First-principles data

ordered Pb3P0.5As1.5 (R-3m, No. 166), (0001)-plane biaxial strain: +0.5% by PBE (remark: doubtful: the k-mesh, or the interpolation on it, may be too coarse) -> density of states at the Fermi level 0.162 states/eV per atom
FePdAgIn (F-43m, No. 216), at 8 GPa by PBE -> density of states at the Fermi level 0.635 states/eV per atom, mean Fermi velocity 4.196 10⁵ m/s, spin polarisation near the Fermi level -52.04 %, largest spin moment on one atom 2.933 μB
NiAs-type PtSn (P63/mmc, No. 194), +1% strain applied along the [11-20] axis by WC -> density of states at the Fermi level 0.387 states/eV per atom, mean Fermi velocity 9.374 10⁵ m/s
NiPdSi2 (P21), at 12 GPa by PBE -> density of states at the Fermi level 0.232 states/eV per atom
InGaSe2Te (R3m, No. 160) by LDA -> density of states at the Fermi level 0.291 states/eV per atom
MnPtPd2Ni4 (Pmmm) by LDA (VWN) -> density of states at the Fermi level 1.580 states/eV per atom, spin polarisation near the Fermi level -48.66 %, largest spin moment on one atom 3.406 μB
Te (Pm-3m, No. 221), (001) in-plane biaxial strain of -3.6%, no out-of-plane cell relaxation by LDA (remark: doubtful) -> density of states at the Fermi level 0.532 states/eV per atom
TiWAl (P-6m2, No. 187), at 2.5 GPa by PBEsol -> density of states at the Fermi level 0.448 states/eV per atom, mean Fermi velocity 5.090 10⁵ m/s